formula; space group; system; method; computed direct gap Eg,dir [eV]
FrLiMgTe2; I-4m2; (100) surface, 13.9 Å film; r2SCAN; 2.303